Simulation summary

compound	case	functional	remark	result
AlN(10-10) with NH2 on every surface Al and H on every surface N, one per atom	reaction N-AlMeCl* + NH3 → N-AlCl(NH2)* + CH4 (co-reactant's ligand exchange; following N-H* + AlMe2Cl → N-AlMeCl* + CH4; the grafted Al is bonded to one N and one NH2 of the surface), surface cell area 0.93 nm²	r2SCAN+rVV10	-	new Al-N bond length in the product 2.18 Å; new H-N bond length in the product 1.01 Å
β-Si3N4(0001) with 6.0 NH2 and 6.0 NH per nm²	reaction N-AlMe2* + NH3 + NH3 → N-AlMe(NH2)* + CH4 + NH3 (co-reactant's ligand exchange; following N-H* + AlMe3 → N-AlMe2* + CH4; the grafted Al is bonded to one N and two NH2 of the surface), 1.50 nm² cell	r2SCAN+rVV10	other bonds change too	new Al-N bond length in the product 1.77 Å